Computed values

With DFT-HSE06, we obtain for the (11-20) surface plane of Lu1 Na1 Se2 (space group #166) (6.0 Å thick film) a surface formation energy of 0.84 J/m².
Calculations on the (110) surface of AgCu7 (space group P4/mmm) (9.2 Å film) with HSE03 (remark: doubtful: it includes the strain energy of another functional's geometry) yield a surface formation energy of 1.20 J/m².
With HISS+SOC, we obtain for the (010) surface plane of As1 Sb1 Sn1 Zn1 (space group #9) (12.9 Å thick film) (remark: doubtful: it includes the strain energy of another functional's geometry) a surface formation energy of 0.61 J/m².
With PET-MAD-S 1.6 (machine-learned potential), we obtain for the (101) surface plane of Ba3 Ca4 (space group #139) (9.2 Å thick film) a surface formation energy of 0.42 J/m².
Calculations on the (001) surface of Ca4PdIn (space group C2/c) (11.2 Å film) with SOGGA (remark: doubtful: it includes the strain energy of another functional's geometry) yield a surface formation energy of 0.75 J/m².
With PET-OMat-S (machine-learned potential), we obtain for the (010) surface plane of In2 Te3 Zr1 (space group #12) (6.4 Å thick film) a surface formation energy of 0.49 J/m².
Calculations on the (100) surface plane of Ni1 Pt3 (space group #139) (5.7 Å thick film) with MEAM (force field) yield a surface formation energy of 2.17 J/m².
With DFT (LDA), we obtain for the (11-20) surface plane of Au1 C2 Li1 (space group #187) (9.4 Å thick film) (remark: doubtful: it includes the strain energy of another functional's geometry) a surface formation energy of 0.42 J/m².
Calculations on the (11-20) surface plane of Ba1 Sb2 Zn2 (space group #164) (4.5 Å thick film) with DFT-PBEsol yield a surface formation energy of 0.42 J/m².
With r2SCAN+SOC, we obtain for the (110) surface plane of Ir4 Ru1 Y5 (space group #123) (7.2 Å thick film) (remark: doubtful: it includes the strain energy of another functional's geometry) a surface formation energy of 1.63 J/m².
Calculations on the (110) surface plane of Ge1 Hg1 Sb2 (space group #122) (6.7 Å thick film) with DFT (LDA) (remark: doubtful: it includes the strain energy of another functional's geometry) yield a surface formation energy of 0.57 J/m².
With HSEsol, we obtain for the (10-10) surface plane of Ge1 Ni2 Y1 (space group #194) (10.5 Å thick film) (remark: doubtful: it includes the strain energy of another functional's geometry) a surface formation energy of 2.08 J/m².
Calculations on the (001) surface plane of Ag2 Ba1 Ge1 S4 (space group #23) (8.0 Å thick film) with DFT (LDA) (remark: doubtful: it includes the strain energy of another functional's geometry) yield a surface formation energy of 0.43 J/m².
With HSE12s, we obtain for the (100) surface plane of Ga2 Hf1 Y2 (space group #127) (7.3 Å thick film) (remark: doubtful: it includes the strain energy of another functional's geometry) a surface formation energy of 1.73 J/m².
Calculations on the (10-10) surface plane of Al2 Ga1 O6 Sc1 (space group #164) (8.2 Å thick film) with vdW-DF2 (remark: doubtful: it includes the strain energy of another functional's geometry) yield a surface formation energy of 1.24 J/m².
With SOGGA, we obtain for the (110) surface plane of Bi1 Ca1 Cu1 (space group #216) (11.6 Å thick film) (remark: doubtful: it includes the strain energy of another functional's geometry) a surface formation energy of 0.88 J/m².